First-principles data

With DFT (PBEsol), we obtain for a nanosheet of BN an ionization potential of 5.90 eV.